Calculated properties

| Crystal | System | Method | Remark | Result |
|---|---|---|---|---|
| free pair of neutral chromium and hafnium atoms | best candidate found for the electronic ground state | scalar-relativistic r²SCAN | - | ε_HOMO(R = 1.3 Å) -2.87 eV; ε_HOMO(R = 1.4 Å) -2.49 eV; ε_HOMO(R = 1.5 Å) -3.55 eV; ε_HOMO(R = 1.6 Å) -3.24 eV; ε_HOMO(R = 1.8 Å) -3.40 eV; ε_HOMO(R = 2 Å) -3.64 eV |
| free pair of neutral arsenic and rhodium atoms | best candidate found for the electronic ground state | scalar-relativistic r²SCAN | - | ε_HOMO(R = 1.3 Å) -4.21 eV; ε_HOMO(R = 1.4 Å) -4.39 eV; ε_HOMO(R = 1.5 Å) -4.50 eV; ε_HOMO(R = 1.6 Å) -4.58 eV; ε_HOMO(R = 1.8 Å) -4.64 eV; ε_HOMO(R = 2 Å) -4.68 eV |
| an isolated pair of neutral Ne and Zn atoms | lowest electronic state found | scalar-relativistic r²SCAN | - | ε_HOMO(R = 2.8 Å) -6.09 eV; ε_HOMO(R = 3 Å) -6.14 eV |
| free pair of neutral helium and rhenium atoms | best candidate found for the electronic ground state | scalar-relativistic r²SCAN | - | ε_HOMO(R = 0.35 Å) -4.93 eV; ε_HOMO(R = 0.4 Å) -4.84 eV; ε_HOMO(R = 0.45 Å) -4.75 eV; ε_HOMO(R = 0.5 Å) -6.00 eV; ε_HOMO(R = 0.6 Å) -6.00 eV; ε_HOMO(R = 0.7 Å) -5.87 eV |
| an isolated pair of neutral Y and Pt atoms | lowest electronic state found | scalar-relativistic r²SCAN | - | ε_HOMO(R = 0.8 Å) -3.04 eV; ε_HOMO(R = 0.9 Å) -2.96 eV; ε_HOMO(R = 1 Å) -2.89 eV; ε_HOMO(R = 1.1 Å) -2.87 eV; ε_HOMO(R = 1.2 Å) -2.83 eV; ε_HOMO(R = 1.3 Å) -2.76 eV |
| free pair of neutral hydrogen and krypton atoms | best candidate found for the electronic ground state | scalar-relativistic r²SCAN | - | ε_HOMO(R = 0.25 Å) -2.46 eV; ε_HOMO(R = 0.3 Å) -2.46 eV; ε_HOMO(R = 0.35 Å) -2.46 eV; ε_HOMO(R = 0.4 Å) -2.46 eV; ε_HOMO(R = 0.45 Å) -2.46 eV; ε_HOMO(R = 0.5 Å) -2.46 eV |
| pair of neutral Y atoms in vacuum | best candidate found for the electronic ground state | scalar-relativistic r²SCAN | - | ε_HOMO(R = 0.7 Å) -4.36 eV; ε_HOMO(R = 0.8 Å) -3.89 eV; ε_HOMO(R = 0.9 Å) -4.16 eV; ε_HOMO(R = 1 Å) -4.62 eV; ε_HOMO(R = 1.1 Å) -4.40 eV; ε_HOMO(R = 1.2 Å) -4.28 eV |
| an isolated pair of neutral Cu and Cd atoms | lowest electronic state found | scalar-relativistic r²SCAN | - | ε_HOMO(R = 2.2 Å) -4.34 eV; ε_HOMO(R = 2.4 Å) -4.43 eV |
| free pair of neutral niobium and antimony atoms | best candidate found for the electronic ground state | scalar-relativistic r²SCAN | - | ε_HOMO(R = 0.35 Å) -4.33 eV; ε_HOMO(R = 0.4 Å) -3.95 eV; ε_HOMO(R = 0.45 Å) -3.87 eV; ε_HOMO(R = 0.5 Å) -4.56 eV; ε_HOMO(R = 0.6 Å) -4.73 eV; ε_HOMO(R = 0.7 Å) -4.59 eV |
| an isolated pair of neutral P and Sb atoms | lowest electronic state found | scalar-relativistic r²SCAN | the basis may hold a barely bound electron too tightly | ε_HOMO(R = 0.4 Å) -0.47 eV |
| free pair of neutral selenium and zirconium atoms | best candidate found for the electronic ground state | scalar-relativistic r²SCAN | - | ε_HOMO(R = 1.3 Å) -3.42 eV; ε_HOMO(R = 1.4 Å) -3.43 eV; ε_HOMO(R = 1.5 Å) -3.86 eV; ε_HOMO(R = 1.6 Å) -3.67 eV; ε_HOMO(R = 1.8 Å) -3.66 eV; ε_HOMO(R = 2 Å) -3.92 eV |
| free pair of neutral helium and technetium atoms | best candidate found for the electronic ground state | scalar-relativistic r²SCAN | - | ε_HOMO(R = 0.3 Å) -4.61 eV; ε_HOMO(R = 0.35 Å) -4.63 eV; ε_HOMO(R = 0.4 Å) -4.69 eV; ε_HOMO(R = 0.45 Å) -4.78 eV; ε_HOMO(R = 0.5 Å) -4.68 eV; ε_HOMO(R = 0.6 Å) -4.47 eV |
| free pair of neutral helium and nitrogen atoms | best candidate found for the electronic ground state | scalar-relativistic r²SCAN | - | ε_HOMO(R = 0.25 Å) -8.70 eV; ε_HOMO(R = 0.3 Å) -8.50 eV; ε_HOMO(R = 0.35 Å) -8.31 eV; ε_HOMO(R = 0.4 Å) -8.12 eV; ε_HOMO(R = 0.45 Å) -7.93 eV; ε_HOMO(R = 0.5 Å) -7.73 eV |
| free pair of neutral cobalt and niobium atoms | best candidate found for the electronic ground state | scalar-relativistic r²SCAN | - | ε_HOMO(R = 1.2 Å) -3.33 eV; ε_HOMO(R = 1.3 Å) -3.21 eV; ε_HOMO(R = 1.4 Å) -3.18 eV; ε_HOMO(R = 1.5 Å) -3.18 eV; ε_HOMO(R = 1.6 Å) -3.22 eV; ε_HOMO(R = 1.8 Å) -3.35 eV |
| an isolated pair of neutral Br atoms | lowest electronic state found | scalar-relativistic r²SCAN | - | ε_HOMO(R = 0.7 Å) -3.61 eV; ε_HOMO(R = 0.8 Å) -3.73 eV; ε_HOMO(R = 0.9 Å) -3.87 eV; ε_HOMO(R = 1 Å) -4.02 eV; ε_HOMO(R = 1.1 Å) -4.19 eV; ε_HOMO(R = 1.2 Å) -4.38 eV |
| free pair of neutral iodine and cesium atoms | best candidate found for the electronic ground state | scalar-relativistic r²SCAN | - | ε_HOMO(R = 0.8 Å) -3.91 eV; ε_HOMO(R = 0.9 Å) -3.29 eV; ε_HOMO(R = 1 Å) -3.05 eV; ε_HOMO(R = 1.1 Å) -2.33 eV; ε_HOMO(R = 1.2 Å) -2.29 eV; ε_HOMO(R = 1.3 Å) -2.07 eV |
| free pair of neutral fluorine and technetium atoms | best candidate found for the electronic ground state | scalar-relativistic r²SCAN | - | ε_HOMO(R = 0.5 Å) -3.88 eV; ε_HOMO(R = 0.6 Å) -3.91 eV; ε_HOMO(R = 0.7 Å) -4.00 eV; ε_HOMO(R = 0.8 Å) -3.95 eV; ε_HOMO(R = 0.9 Å) -3.97 eV; ε_HOMO(R = 1 Å) -4.08 eV |
| free pair of neutral zinc and indium atoms | best candidate found for the electronic ground state | scalar-relativistic r²SCAN | - | ε_HOMO(R = 2.2 Å) -3.79 eV; ε_HOMO(R = 2.4 Å) -3.61 eV; ε_HOMO(R = 2.6 Å) -3.47 eV |
| an isolated pair of neutral Si and Kr atoms | lowest electronic state found | scalar-relativistic r²SCAN | - | ε_HOMO(R = 0.5 Å) -2.97 eV; ε_HOMO(R = 0.6 Å) -2.88 eV; ε_HOMO(R = 0.7 Å) -2.92 eV; ε_HOMO(R = 0.8 Å) -3.07 eV; ε_HOMO(R = 0.9 Å) -3.26 eV; ε_HOMO(R = 1 Å) -3.18 eV |
| an isolated pair of neutral Ru and Te atoms | lowest electronic state found | scalar-relativistic r²SCAN | - | ε_HOMO(R = 0.8 Å) -4.63 eV; ε_HOMO(R = 0.9 Å) -4.18 eV; ε_HOMO(R = 1 Å) -4.69 eV; ε_HOMO(R = 1.1 Å) -4.47 eV; ε_HOMO(R = 1.2 Å) -4.80 eV; ε_HOMO(R = 1.3 Å) -4.35 eV |
| free pair of neutral cobalt and yttrium atoms | best candidate found for the electronic ground state | scalar-relativistic r²SCAN | - | ε_HOMO(R = 2 Å) -3.21 eV |
| free pair of neutral krypton and zirconium atoms | best candidate found for the electronic ground state | scalar-relativistic r²SCAN | - | ε_HOMO(R = 1.3 Å) -4.11 eV; ε_HOMO(R = 1.4 Å) -3.48 eV; ε_HOMO(R = 1.5 Å) -3.13 eV; ε_HOMO(R = 1.6 Å) -2.95 eV; ε_HOMO(R = 1.8 Å) -3.02 eV; ε_HOMO(R = 2 Å) -3.18 eV |
| free pair of neutral magnesium and strontium atoms | best candidate found for the electronic ground state | scalar-relativistic r²SCAN | - | ε_HOMO(R = 3 Å) -3.14 eV; ε_HOMO(R = 3.25 Å) -3.21 eV; ε_HOMO(R = 3.5 Å) -3.28 eV; ε_HOMO(R = 3.75 Å) -3.35 eV |
| free pair of neutral sulfur and technetium atoms | best candidate found for the electronic ground state | scalar-relativistic r²SCAN | - | ε_HOMO(R = 0.6 Å) -4.84 eV; ε_HOMO(R = 0.7 Å) -4.14 eV; ε_HOMO(R = 0.8 Å) -4.87 eV; ε_HOMO(R = 0.9 Å) -4.63 eV; ε_HOMO(R = 1 Å) -3.58 eV; ε_HOMO(R = 1.1 Å) -3.36 eV |